Computed values

Compound & Case & Functional & Remark & Adsorption energy E$_{ads}$ before reaction (negative = exothermic) [eV] & Product energy relative to the separated reactants [eV] \\
\hline
Cl-terminated Si(100)-(2×1) (one Cl per dimer atom) & etch step (*O)(*Si)(*SiCl)SiCl + HCl(g) → (*O)(*SiCl)SiCl2 + *SiH (HCl breaking the Si-Si back bond; O inserted in one of its back bonds), 1.18 nm² slab model & r2SCAN+rVV10 & not checked against measurements & -0.16 & -0.62 \\